{"formula": "Sr₂PdPt₅Al₄", "sg": "Cmmm, No. 65", "xc": "DFT (PBEsol)", "theoretical band gap [eV]": 0.0}
{"formula": "CsAgBr₂", "sg": "P4/nmm, No. 129", "xc": "HSE06 hybrid DFT", "theoretical band gap [eV]": 3.0}
{"formula": "Fe₃B", "sg": "Pnma, No. 62", "case": "+1% isotropic strain within the (010) plane", "xc": "HSE06 hybrid DFT", "theoretical band gap [eV]": 0.0}
{"formula": "FePt₄Co₄", "sg": "I4/mmm, No. 139", "xc": "DFT (PBEsol)", "theoretical band gap [eV]": 0.0}